Computed values

| crystal | space group | system | method | remark | direct multiphonon capture cross-section at 300 K (electron capture at charge +2) [cm²] |
|---|---|---|---|---|---|
| bixbyite In2O3 | Ia-3 | Re on In's site, on the In site with 6 O neighbours at a mean 2.18 Å, net spin 2 μB at charge +2 and 3 μB at charge +1, in a metastable form at charge +2 | r²SCAN + one-dimensional multiphonon theory with HSE06 coupling | from an extrapolated curve; other routes probably dominate; such values missed their lab check badly, and real capture can be far faster | 2.2e-17 |